{"compound": "bare Mo(110) slab", "system": "tris(tert-butoxy)(hydroxy)silane adsorbed on a full inhibitor layer of (dimethylamino)trimethylsilane (bound by SiMe3(NMe2) → SiC5H14N* + ½ H2; 2.0 per nm²), 1.54 nm² cell", "method": "transition-state theory on r²SCAN+rVV10", "remark": "not checked against measurements; with estimated vibrations", "log10 of the first-order rate constant for molecular desorption in s⁻¹ at 150 °C": 12.0}
{"compound": "bare Cu(111) slab", "system": "RuO4 adsorbed on a full inhibitor layer of butyltrihydroxysilane (bound by Si(nBu)(OH)3 → SiC4H11O3* + ½ H2; 5.4 per nm²), 1.48 nm² cell", "method": "r²SCAN+rVV10", "remark": "the reference layer relaxed to a lower form", "minimum Ru(molecule)–H(inhibitor) distance [Å]": 3.00, "precursor Ru height above the top non-hydrogen atom of the undisturbed layer [Å]": 1.8, "net Bader charge of the adsorbed molecule [e]": -0.31}
{"compound": "bare W(110) slab", "system": "reaction Ru(tmm)(CO)3 → C7H5O3Ru* + H* (by C-H scission; Ru(tmm)(CO)3 = tricarbonyl(trimethylenemethane)ruthenium) at a full inhibitor layer of aniline (bound by aniline → C6H6N* + ½ H2; 2.7 per nm²), 1.48 nm² cell", "method": "r²SCAN+rVV10", "remark": "an unconfirmed saddle", "Bader net atomic charge of the reacting C at the saddle point [e]": -0.64, "Bader net atomic charge of the reacting H at the saddle point [e]": -0.11}
{"compound": "bare TiN(100)", "system": "reaction [C2H3O2]* + Ru(cymene)(chd) → [C2H3O2]Ru(cymene)* + chd (Ru(cymene)(chd) = (1,3-cyclohexadiene)(p-cymene)ruthenium) at a full inhibitor layer of acetic acid (bound by AcOH → C2H3O2* + ½ H2; 5.6 per nm²), less one molecule per cell,, 1.78 nm² cell", "method": "r²SCAN+rVV10", "remark": "not checked against measurements; a spectator ligand has slipped on or left its metal", "reaction energy including product desorption, relative to the separated reactants [eV]": 2.36}
{"compound": "bare Ru(0001)", "system": "reaction RuO4 → RuO3* + O* at a full inhibitor layer of 1-hexyne (bound by BuCCH → C6H9* + ½ H2; 6.3 per nm²), 1.57 nm² cell", "method": "r²SCAN+rVV10", "remark": "not checked against measurements; a higher saddle may lie on the way; the top may be a constrained point on the way into the layer; the top of the way in, as none of the reaction's own was located", "apparent activation energy relative to the separated reactants [eV]": 1.90, "transition-state destabilization by the inhibitor (positive if raised), inhibited minus uninhibited surface at their respective best sites [eV]": 7.16}
{"compound": "a-HfO₂ (6.7 OH/nm²)", "system": "reaction O-H* + Hf(NMe2)4 → O-Hf(NMe2)3* + HNMe2 (Hf(NMe2)4 = tetrakis(dimethylamido)hafnium) at a full inhibitor layer of (3-aminopropyl)triethoxysilane (bound by APTES + H* → SiC7H18NO2* + C2H6O; 1.7 per nm²), less one molecule per cell,, 1.19 nm² cell, gas at 10 Pa", "method": "transition-state theory on HSE06-D3(BJ)//r²SCAN+rVV10", "remark": "not checked against measurements; one patch of a glass that a learned potential made; the reference layer relaxed to a lower form; with estimated vibrations", "activation energy of the reaction from the adsorbed state, from the local Arrhenius slope at 250 °C [eV]": 0.37, "log10(k/s⁻¹) from the adsorbed state at 250 °C": 9.5, "base-10 logarithm of the reverse rate coefficient in s⁻¹ at 250 °C": 8.5, "log10 of the reactive sticking probability at 250 °C": 0.0}
{"compound": "bare cubic TaN(100), distorted", "system": "reaction HfCp(OMe)3 → C8H13HfO3* + H* (by C-H scission, with the H going to the surface's N; HfCp(OMe)3 = (cyclopentadienyl)trimethoxohafnium), 1.54 nm² cell", "method": "optB88-vdW//r²SCAN+rVV10", "remark": "not checked against measurements; a structure isn't fully relaxed; its electronic state is in doubt; the ideal slab's distortion is peculiar to this cell", "reaction energy to the adsorbed products relative to the separated reactants (annealed surface) [eV]": -3.44}
{"compound": "a-SiO₂ (4.1 OH/nm²)", "system": "reaction [C6H5O]* + Ru(tmm)(CO)3 → [C6H5O]Ru(tmm)(CO)2* + CO (Ru(tmm)(CO)3 = tricarbonyl(trimethylenemethane)ruthenium) at a full inhibitor layer of phenol (bound by phenol + OH* → C6H5O* + H2O; 4.1 per nm²), less one molecule per cell,, 1.45 nm² cell", "method": "optB88-vdW//r²SCAN+rVV10", "remark": "not checked against measurements; from a constrained structure, not a true saddle; one patch of a glass that a learned potential made; the slab has a lower form", "apparent activation energy relative to the separated reactants [eV]": 1.63, "Ea from the adsorbed state [eV]": 2.44}
{"compound": "bare Pt(111) slab", "system": "reaction Ru(tmm)(CO)3 → Ru(tmm)(CO)2* + CO* (Ru(tmm)(CO)3 = tricarbonyl(trimethylenemethane)ruthenium) at a full inhibitor layer of acetic acid (bound by AcOH → C2H3O2* + ½ H2; 7.2 per nm²), 1.67 nm² cell, gas at 10 Pa", "method": "transition-state theory on r²SCAN+rVV10", "remark": "not checked against measurements; from a constrained structure, not a true saddle; the final products' energy is unknown; the inhibitors move aside, over an unknown barrier; with estimated vibrations", "log10 of net reaction events per site per second at 150 °C, disregarding competing reactions": -42.5, "log10 of net reaction events per site per second at 250 °C, disregarding competing reactions": -34.7, "log10 of net reaction events per site per second at 350 °C, disregarding competing reactions": -29.4}
{"compound": "amorphous Si₃N₄ surface with 4.3 NH₂ nm⁻² and 4.3 NH nm⁻²", "system": "reaction [C9H21NO3Si]H* + Ru(EtCp)2 → [C9H21NO3Si]Ru(EtCp)* + EtCpH (Ru(EtCp)2 = bis(ethylcyclopentadienyl)ruthenium) at a full inhibitor layer of (3-aminopropyl)triethoxysilane (bound by APTES → SiC9H22NO3* + H*; 1.7 per nm²), 1.16 nm² cell, gas at 10 Pa", "method": "transition-state theory on optB88-vdW//r²SCAN+rVV10", "remark": "not checked against measurements; a spectator ligand has slipped on or left its metal; an unconfirmed saddle; its edge-sharing tetrahedra may be unusually reactive; one patch of a glass that a learned potential made; the reference layer relaxed to a lower form; the separated products may be too high; the slab has a lower form; with estimated vibrations", "log10 of net reaction events per site per second at 150 °C, disregarding competing reactions": -28.7, "log10 of net reaction events per site per second at 250 °C, disregarding competing reactions": -23.5, "log10 of net reaction events per site per second at 350 °C, disregarding competing reactions": -19.9}
{"compound": "bare amorphous Al2O3", "system": "reaction [C6H5N]H* + Ru(EtCp)2 → [C6H5N]Ru(EtCp)* + EtCpH (Ru(EtCp)2 = bis(ethylcyclopentadienyl)ruthenium) at a full inhibitor layer of aniline (bound by aniline → C6H6N* + H*; 2.7 per nm²), 1.11 nm² cell", "method": "rev-vdW-DF2//r²SCAN+rVV10", "remark": "not checked against measurements; one patch of a glass that a learned potential made", "adsorbed-product state energy with respect to the isolated reactants [eV]": 1.22}
{"compound": "disordered RuO2 layer on Ru(0001), with 3.8 OH per nm² (a model of ruthenium's native oxide), carrying the product of O-H* + Mo(NMe2)4 → O-Mo(NMe2)3* + HNMe2", "system": "H2 adsorbed, 1.57 nm² cell", "method": "rev-vdW-DF2//r²SCAN+rVV10", "remark": "not checked against measurements; its electronic state is in doubt; one patch of a glass that a learned potential made; the precursor's own reaction is doubtful", "adsorption energy of the intact molecule, negative when bound [eV]": -0.23}